DFT results

At the RPBE on rescaled r2SCAN geometries level, H at a vacancy trap on the Ru sublattice of RuSi in Pm$\bar{3}$m (remark: not checked against measurements) shows a base-10 logarithm of the number of vacancies per host atom needed to bind half of the hydrogen atoms at 100 °C of -12.6, a base-10 logarithm of the number of vacancies per host atom needed to bind half of the hydrogen atoms at 400 °C of -7.1 and a base-10 logarithm of the number of vacancies per host atom needed to bind half of the hydrogen atoms at 800 °C of -4.5.

At the DD-RSH-CAM level, a rhodium atom occupying an indium lattice site (RhIn) in ZB InP (remark: a charge may not be stable) shows a ZPL energy for electron capture by the +1 charge state of 0.84 eV.

According to RPBE//rev-vdW-DF2, the surface reaction Ru(TMM)(CO)$_3$(ads) → Ru(CO)$_3$(ads) + TMM(ads) on Ru(10$\bar{1}$5) (tmm: trimethylenemethane) (remark: an earlier saddle may be higher; it probably has a faster way to split; no saddle was found on the path) has a proposed-path barrier height above the adsorbed initial state of 0.19 eV and an energy of the highest point on the proposed path relative to the gas-phase reactant of -2.05 eV.

According to r2SCAN-D4/SMD//B3LYP-D4, the aqueous oxidation of the Si-Si bond of SiF-Si under the dimer of a nine-atom cage cut from Si(100) and capped with H (a cluster model of silicon) by H2O2 (3 further explicit waters, etchant at 1 mol/L, multistep oxidation) (remark: this method missed its lab check) has a ΔG‡(25 °C, largest rise from reactants or any earlier minimum) of 57.0 kJ mol⁻¹ and a log₁₀(k$_{TST}$/s⁻¹) per bond (25 °C, [etchant] = 1 M) of 2.8.

According to CCSD(T)//ωB97X-D3(BJ), the gas-phase ion-pair formation e⁻ + Se(OEt) → Se⁻ + OEt⁺ (rearranged) + e⁻ (remark: not checked against measurements) has a 0 K thermochemical threshold energy of 6.74 eV.

At the r2SCAN+rVV10 level, a surface Zn atom (bonded to 3 O, and to Cl of the adsorbate; level with the adsorbate-free surface's top heavy atom; one of 4 alike) beside the adsorbed product of the step HfCl4 → HfCl3* + Cl* on clean wurtzite ZnO(10$\bar{1}$0) (coverage 0.75 per nm²) (remark: the product may have lower forms) shows a shortest Zn–O bond length of 1.85 Å, a largest bond length d(Zn–O) of 2.03 Å and a distance from surface Zn to the bonded Cl atom of the adsorbate of 2.38 Å.

According to LDA on r2SCAN+rVV10 geometries, a free-standing (-111) film of 5 cation layers cut from monoclinic (P21/c) HfO2 (with 3 NH3 taken up on each face per 44 Å² cell) (remark: not checked against measurements; sensitive to the arrangement of H) has a magnitude of the vacuum-level step across the film of 0.01 eV.

According to HSE06 on r2SCAN+rVV10 geometries, sphalerite-type Al$_{0.67}$Sc$_{0.33}$N with 2.08% Ti occupancy of the cation sites and 2.08% C occupancy of the anion sites (stress-free, one quasi-random Al31Sc16TiCN47 cell) (remark: this method missed its lab check) has a calculated VBM–CBM gap (counting any defect levels) of 3.37 eV.